Simulation summary

Compound, Space group, Functional, Volume [Å³ per atom]
ordered Mg0.25Cd0.25Zn0.5Se, Cm, GGA-PBEsol, 24.6
Fe3Pt2Ni5, P4/mmm, SevenNet-0 (machine-learned potential), 12.1
SbInSeTe2, R3m, r²SCAN+D3(BJ), 30.1
In3BiSe, P21/m, GGA-PBEsol, 29.0